{"compound": "low-cristobalite SiO2(101) (single-silanol coverage: 4.9 nm⁻²)", "system": "band of the antisymmetric C-H stretch of CH3 bonded to N (the lower in wavenumber of 2 such; 2 modes per cell) at the reacting site before the step O-Hf(C5H5)(NMe2)(OH)* + H2O → O-Hf(C5H5)(OH)2* + HNMe2 (earlier: HfCp(NMe2)3 binds at O-H and loses NMe2 as HNMe2, then H2O replaces the grafted group's NMe2 with OH, releasing HNMe2), slab model with a cell area of 1.6 nm²", "method": "DFT-PBEsol", "remark": "not checked against measurements", "infrared intensity per cell for polarization perpendicular to the surface [km/mol]": 21}